Computed values

[DFT (r2SCAN)] rhombohedral Hf3Fe8Ga (R3m): μ0M = 1.06 T, spin polarisation at the Fermi level = -13 %
[DFT (r2SCAN)] Li3NdBi2 (P-3m1): Fermi-level DOS projected onto Nd 5d orbitals (per eV per Nd atom) = 0.10, Fermi-level DOS projected onto Bi 6s orbitals (per eV per Bi atom) = 0.00, Fermi-level DOS projected onto Bi 6p orbitals (per eV per Bi atom) = 0.019
[DFT (r2SCAN)] cubic Rb3Hg4F12 (Im-3): total DOS at the Fermi energy calculated with SOC = 0.28 per eV per atom
[hybrid DFT (HSE06)] monoclinic AsN (C2/m): computed min. direct gap = 2.82 eV, computed SOC-corrected band gap = 2.14 eV, computed lowest direct energy gap with spin–orbit effects = 2.77 eV
[r²SCAN+U] tetragonal AgCdFeF6 (P42nm): average Bader charge of Ag = 0.82 e, average Bader charge of Cd = 1.54 e, average Bader charge of Fe = 2.14 e, average Bader charge of F = -0.75 e
[r²SCAN shifted to the HSE06 gap] monoclinic La2CuS4 (P21/c): computed E_onset − Eg = 0.19 eV, direct optical absorption onset E_onset at 10 μm⁻¹ = 3.27 eV, direct absorption coefficient at 589 nm = 0.00 per μm, photovoltaic efficiency limit of a 0.5 μm film from direct optical transitions = 9.8 %
[DFT (r2SCAN)] monoclinic Sc6GeSb2Te3 (C2/m): unscreened free-carrier plasma energy ħω_p = 3.32 eV, lowest unscreened intraband plasma energy over electric-field directions = 3.05 eV, lowest bulk plasmon energy = 16.15 eV, total solar absorptance of an opaque surface = 60 %, VLT (10 nm film) = 36 %, width of the hyperbolic region = 0.00 eV
[DFT (r2SCAN)] VNi6Al3 (P21/m): occupation n_3d per V atom = 3.9, DOS-weighted average of E − EF over occupied V 3d states = -2.27 eV, occupation n_3d per Ni atom = 8.9, DOS-weighted average of E − EF over occupied Ni 3d states = -2.34 eV, occupation n_3p per Al atom = 2.5, DOS-weighted average of E − EF over occupied Al 3p states = -4.55 eV
[DFT (r2SCAN)] tetragonal La2Au2Ga (P4/mbm): ρλ product along the least favorable axis = 19.6 ×10⁻¹⁶ Ω m²
[DFT (r2SCAN)] cubic Na6Au2O (Fm-3m): real part of the dielectric function at 633 nm = -1.6, dielectric loss factor ε″ at 633 nm wavelength = 2.5
[DFT (r2SCAN)] TbPdAl (P-62m): rigidity modulus = 35.2 GPa, elastic modulus (E) = 94.7 GPa, Poisson ratio (ν) = 0.34, density ρ = 8.16 g/cc, B = 101 GPa, AU = 0.65
[r²SCAN+rVV10] K3Mg2CdCl9 (P-3m1): average Bader charge of K = 0.90 e, average Bader charge of Mg = 1.74 e, average Bader charge of Cd = 1.25 e, average Bader charge of Cl = -0.83 e
[r²SCAN+rVV10] rhombohedral CsAcS2 (R-3m): zz component of the S electric-field-gradient tensor in its principal axis system = 0.152 ×10²¹ V/m², asymmetry parameter of the electric field gradient at S = 0.00, S quadrupolar coupling constant CQ (absolute value) = 0.255 MHz, S NQR frequency ν_NQR (highest line) = 0.128 MHz
[DFT (r2SCAN)] hexagonal In2(HPO3)3 (P63/m): average Bader charge of In = 2.13 e, average Bader charge of H = -0.58 e, average Bader charge of P = 3.69 e, average Bader charge of O = -1.51 e
[DFT (r2SCAN)] LiLaTh2N4 (Cmcm): me* along a = 0.62 mₑ, electron effective mass along the b axis = 0.79 mₑ, electron effective mass me* along the c direction = 1.2 mₑ
[DFT (r2SCAN)] tetragonal Nb5Cu (P4/mmm): nearest-neighbour bond length d(Nb–Cu) = 2.74 Å, nearest-neighbour Nb–Nb distance = 2.81 Å
[DFT (r2SCAN)] tetragonal Ag3AuZn4 (I4/mmm): zz component of the Zn electric-field-gradient tensor in its principal axis system = -0.37 ×10²¹ V/m², asymmetry parameter of the electric field gradient at Zn = 0.50, Zn quadrupolar coupling constant CQ (absolute value) = 1.10 MHz, Zn NQR frequency ν_NQR (highest line) = 0.316 MHz
[r²SCAN + SOC] monoclinic CsCuPSe3 (P21/c): valence-band spin splitting = 0.00 meV, coefficient α of the SOC-induced valence-band spin splitting = 0.00 eV Å, spin splitting of the conduction band = 0.00 meV, CB spin-splitting coefficient α = 0.00 eV Å
[DFT (r2SCAN)] orthorhombic VCo2Pt6 (Fmmm): rigidity modulus = 101 GPa, elastic modulus (E) = 266 GPa, Poisson ratio (ν) = 0.32, density ρ = 17.4 g/cc, B = 240 GPa, AU = 0.58
[DFT (r2SCAN)] orthorhombic ErCrB4 (Pbam): Fermi-level DOS projected onto Er 5d orbitals (per eV per Er atom) = 0.071, Fermi-level DOS projected onto Cr 3d orbitals (per eV per Cr atom) = 0.092, Fermi-level DOS projected onto B 2p orbitals (per eV per B atom) = 0.011
[r²SCAN+rVV10] orthorhombic Ba2LaAlSe5 (Cmc21): occupation n_5p per Ba atom = 6.0, occupied Ba 5p band centre relative to the VBM = -12.05 eV, occupation n_5d per La atom = 1.8, occupation n_4f per La atom = 0.2, occupied La 4f band centre relative to the VBM = -0.84 eV, occupation n_3p per Al atom = 1.7
[r²SCAN+U] MnCrF5 (C2/c): TCW = 17 K; vs observed: MnCrF5 (phase not stated): Curie-Weiss temperature = -16 K (magnetic susceptibility)
[DFT (r2SCAN)] ScRu3Ga2 (Cmmm): d(log moment)/d(log volume) = 3.44, B = 187 GPa
[DFT (r2SCAN)] orthorhombic CaAg3Al5 (Cmcm): zz component of the Ca electric-field-gradient tensor in its principal axis system = 1.42 ×10²¹ V/m², asymmetry parameter of the electric field gradient at Ca = 0.52, Ca quadrupolar coupling constant CQ (absolute value) = 1.40 MHz, Ca NQR frequency ν_NQR (highest line) = 0.291 MHz
[r²SCAN+rVV10 shifted to the HSE06 gap] trigonal Ca2SeBr2 (P-3m1): n(0) = 1.94, high-frequency dielectric constant = 3.76, optical constant n at 589 nm = 1.99, birefringence in the long-wavelength limit = 0.028, optical birefringence at 589 nm = 0.033, Abbe's number = 24
[r²SCAN+rVV10 shifted to the HSE06 gap] Rb2Ag2SnTe4 (Fmm2): refractive index na at 589 nm = 3.87, real part of the refractive index for E ∥ b at 589 nm = 2.91, RI at 589 nm (along c) = 4.36
[hybrid DFT (HSE06)] cubic BaLa2O4 (Fd-3m): computed E_gap = 4.84 eV
[DFT (r2SCAN)] orthorhombic RuCuZn6 (Cmmm): ρλ product along the least favorable axis = 16.5 ×10⁻¹⁶ Ω m²
[r²SCAN+rVV10] tetragonal CaLa3Bi2 (P-4m2): largest spin magnetic moment in an atom-centered sphere = 0.19 Bohr magnetons
[r²SCAN+U+rVV10] Cr(SO4)2Br (C2/m): computed E_gap = 0.00 eV
[hybrid DFT (HSE06)] cubic CuSc2Se4 (Fd-3m): computed E_gap = 0.00 eV
[r²SCAN + SOC] orthorhombic BaCu2Se2 (Fddd): valence-band spin splitting = 0.00 meV, coefficient α of the SOC-induced valence-band spin splitting = 0.00 eV Å, spin splitting of the conduction band = 0.00 meV, CB spin-splitting coefficient α = 0.00 eV Å